* first transition state in the aqueous cleavage of the Si-N bond of SiH2(NH2)-NHSiH3 (a cluster model of hydrogen-rich nitride or polysilazane) by F⁻, 3 further explicit waters, etchant at 1 mol/L, associative path; at this point: Si-F forms: B3LYP-D4/C-PCM Si-N distance (bond to the leaving group) 1.727 Å, magnitude of the imaginary frequency 52 cm-1, Si-F distance (forming bond) 2.998 Å, angle between the forming bond and the bond to the leaving group 80 degrees
* amorphous In-Zn-O with In:Zn = 1:3, O atom (bonded to 4 Zn; 2.91 Å from the defect) at an O vacancy holding two H (charge +2; as one H on metal and a hydroxyl; the missing O was bonded to 3 In and 1 Zn; nearest metals Zn at 2.1 Å, In at 2.1 Å, In at 2.2 Å, In at 2.7 Å and Zn at 2.8 Å): r2SCAN (remark: such values missed their lab check; a learned potential made the glass; the sign means little, as η is near 1) quadrupole coupling C_Q of ¹⁷O -2.40 MHz, field-gradient asymmetry η 0.98
* pristine Ru(0001) surface, reaction MoCl4* → MoCl3* + Cl* (further dissociation; following MoCl5 → MoCl4* + Cl*; the grafted Mo is bonded to one Ru of the surface), A = 1.01 nm² per surface cell: r2SCAN+rVV10 (remark: not checked against measurements) activation barrier 0.24 eV
* the gas-phase dissociative electron attachment e⁻ + IrO2F2 → IrOF2 + O⁻: B2GP-PLYP-D3(BJ)//ωB97X-D3(BJ) (remark: not checked against measurements; spin-contaminated) thermochemical threshold energy at 0 K 1.74 eV